DFT results

r2SCAN gives LiBaSb (space group P6_3/mmc, no. 194) (temperature: 300) a lattice thermal conductivity κL in the c direction at 300 K from the phonon BTE with the r2SCAN functional of 3.16 W/m-K.
r2SCAN gives Ga7Te10 (space group R32) (temperature: 300) a lattice thermal conductivity κL in the c direction at 300 K from the phonon BTE with the r2SCAN functional of 1.85 W/m-K.
r2SCAN predicts that ScAsTe (space group Pnma) (temperature: 300) has a lattice thermal conductivity κL in the c direction at 300 K from the phonon BTE with the r2SCAN functional of 3.38 W/m-K.